Computed values

Crystal	Symmetry	Theory	Result
Ba1 Bi2 Pd2	P4/nmm	r2SCAN+rVV10	ε″ (interband, 3 eV) 9.3; ε″ (interband, 5 eV) 7.0
Mn1 Pt1 Rh1 Ti1	F4̄3m	r2SCAN	ε″ (interband, 3 eV) 20; ε″ (interband, 5 eV) 10
Ag1 Ga5 Y1	P4/mmm	r2SCAN	ε″ (interband, 0.5 eV) 93; ε″ (interband, 0.75 eV) 63; ε″ (interband, 1 eV) 39; ε″ (interband, 1.25 eV) 32; ε″ (interband, 1.5 eV) 30; ε″ (interband, 2 eV) 28
Au1 Cu4 Ti1	F4̄3m	r2SCAN	ε″ (interband, 0.5 eV) 46; ε″ (interband, 0.75 eV) 79; ε″ (interband, 1 eV) 47; ε″ (interband, 1.25 eV) 42; ε″ (interband, 1.5 eV) 25; ε″ (interband, 2 eV) 24
Bi4 Pd15 Zn1	P4/mmm	r2SCAN	ε″ (interband, 0.5 eV) 40; ε″ (interband, 0.75 eV) 43; ε″ (interband, 1 eV) 41; ε″ (interband, 1.25 eV) 36; ε″ (interband, 1.5 eV) 38; ε″ (interband, 2 eV) 38
MgInSn2	P4/mmm	r2SCAN	ε″ (interband, 3 eV) 8.4; ε″ (interband, 5 eV) 1.9
In1 Rh4 Sc5	P4/mmm	r2SCAN	ε″ (interband, 0.5 eV) 79; ε″ (interband, 0.75 eV) 59; ε″ (interband, 1 eV) 35; ε″ (interband, 1.25 eV) 24; ε″ (interband, 1.5 eV) 17; ε″ (interband, 2 eV) 13
Ag3 Ga2 Mg1	Cmmm	r2SCAN	ε″ (interband, 3 eV) 8.9; ε″ (interband, 5 eV) 3.3
In1 Pt1 Rh1 Zr1	F4̄3m	r2SCAN	ε″ (interband, 0.5 eV) 47; ε″ (interband, 0.75 eV) 49; ε″ (interband, 1 eV) 35; ε″ (interband, 1.25 eV) 13; ε″ (interband, 1.5 eV) 8.4; ε″ (interband, 2 eV) 11
Sb1 Se1	P3̄m1	r2SCAN+rVV10	ε″ (interband, 3 eV) 24; ε″ (interband, 5 eV) 4.4
Au1 Cu5	Cmmm	r2SCAN	ε″ (interband, 0.5 eV) 54; ε″ (interband, 0.75 eV) 17; ε″ (interband, 1 eV) 6.4; ε″ (interband, 1.25 eV) 3.0; ε″ (interband, 1.5 eV) 1.7; ε″ (interband, 2 eV) 8.4
C1 Rh1 Ti3	Cmcm	r2SCAN	ε″ (interband, 0.5 eV) 54; ε″ (interband, 0.75 eV) 50; ε″ (interband, 1 eV) 42; ε″ (interband, 1.25 eV) 38; ε″ (interband, 1.5 eV) 31; ε″ (interband, 2 eV) 21
C1 Ge2 Mo2 Sc2	C2/m	r2SCAN	ε″ (interband, 0.5 eV) 45; ε″ (interband, 0.75 eV) 31; ε″ (interband, 1 eV) 27; ε″ (interband, 1.25 eV) 24; ε″ (interband, 1.5 eV) 21; ε″ (interband, 2 eV) 19
Fe1 Mg2 Y2	I4/mmm	r2SCAN	ε″ (interband, 0.5 eV) 51; ε″ (interband, 0.75 eV) 35; ε″ (interband, 1 eV) 37; ε″ (interband, 1.25 eV) 31; ε″ (interband, 1.5 eV) 26; ε″ (interband, 2 eV) 17
Sn4 Y1	Imma	r2SCAN	ε″ (interband, 3 eV) 13; ε″ (interband, 5 eV) 5.2
Sr3Rh2Sb4	C2/m	r2SCAN+rVV10	ε″ (interband, 0.5 eV) 37; ε″ (interband, 0.75 eV) 27; ε″ (interband, 1 eV) 26; ε″ (interband, 1.25 eV) 21; ε″ (interband, 1.5 eV) 19; ε″ (interband, 2 eV) 12
Sc4 Y1 Zn5	P4/mmm	r2SCAN	ε″ (interband, 0.5 eV) 17; ε″ (interband, 0.75 eV) 6.0; ε″ (interband, 1 eV) 6.0; ε″ (interband, 1.25 eV) 16; ε″ (interband, 1.5 eV) 22; ε″ (interband, 2 eV) 17
In1 Ir1 Pd1 Y1	F4̄3m	r2SCAN	ε″ (interband, 0.5 eV) 65; ε″ (interband, 0.75 eV) 49; ε″ (interband, 1 eV) 41; ε″ (interband, 1.25 eV) 17; ε″ (interband, 1.5 eV) 14; ε″ (interband, 2 eV) 9.1
Cr1 Mn5 V4	P4/mmm	r2SCAN	ε″ (interband, 0.5 eV) 40; ε″ (interband, 0.75 eV) 19; ε″ (interband, 1 eV) 13; ε″ (interband, 1.25 eV) 16; ε″ (interband, 1.5 eV) 23; ε″ (interband, 2 eV) 17
Ir1 Rh1 Sc1 Si2	I4̄m2	r2SCAN	ε″ (interband, 3 eV) 11; ε″ (interband, 5 eV) 9.0
Au1 Cu2 In4	R3̄m	r2SCAN	ε″ (interband, 3 eV) 5.8; ε″ (interband, 5 eV) 4.2
Rh2 S1 Te3 Y6	C2/m	r2SCAN+rVV10	ε″ (interband, 3 eV) 10; ε″ (interband, 5 eV) 11
As2 Sr2 Zn1	P6̄m2	r2SCAN+rVV10	ε″ (interband, 3 eV) 8.2; ε″ (interband, 5 eV) 5.6
C2 Tm1 W1	Pnma	r2SCAN	ε″ (interband, 3 eV) 14; ε″ (interband, 5 eV) 8.4
Al1 Ni5 Zn4	P4/mmm	r2SCAN	ε″ (interband, 0.5 eV) 38; ε″ (interband, 0.75 eV) 22; ε″ (interband, 1 eV) 18; ε″ (interband, 1.25 eV) 18; ε″ (interband, 1.5 eV) 17; ε″ (interband, 2 eV) 12
Ir7 Nb5	Pmm2	r2SCAN	ε″ (interband, 0.5 eV) 109; ε″ (interband, 0.75 eV) 78; ε″ (interband, 1 eV) 52; ε″ (interband, 1.25 eV) 38; ε″ (interband, 1.5 eV) 33; ε″ (interband, 2 eV) 29
Co1 Ru4 Sc5	P4/mmm	r2SCAN	ε″ (interband, 3 eV) 14; ε″ (interband, 5 eV) 12
Ge1 Rh2 Sb1	Pmn2₁	r2SCAN	ε″ (interband, 0.5 eV) 3.1; ε″ (interband, 0.75 eV) 9.0; ε″ (interband, 1 eV) 16; ε″ (interband, 1.25 eV) 19; ε″ (interband, 1.5 eV) 20; ε″ (interband, 2 eV) 24
Al1 Ca1 Ga1	Pnma	r2SCAN	ε″ (interband, 0.5 eV) 30; ε″ (interband, 0.75 eV) 21; ε″ (interband, 1 eV) 31; ε″ (interband, 1.25 eV) 27; ε″ (interband, 1.5 eV) 26; ε″ (interband, 2 eV) 27
Al1 Mg1 Si1	P4/nmm	r2SCAN	ε″ (interband, 0.5 eV) 34; ε″ (interband, 0.75 eV) 35; ε″ (interband, 1 eV) 32; ε″ (interband, 1.25 eV) 21; ε″ (interband, 1.5 eV) 19; ε″ (interband, 2 eV) 7.2
Ba2AgAl4Ge3	P-4m2	r2SCAN	ε″ (interband, 0.5 eV) 71; ε″ (interband, 0.75 eV) 31; ε″ (interband, 1 eV) 28; ε″ (interband, 1.25 eV) 26; ε″ (interband, 1.5 eV) 27; ε″ (interband, 2 eV) 20
As2 In1 Sc6 Te3	C2/m	r2SCAN	ε″ (interband, 3 eV) 10; ε″ (interband, 5 eV) 8.9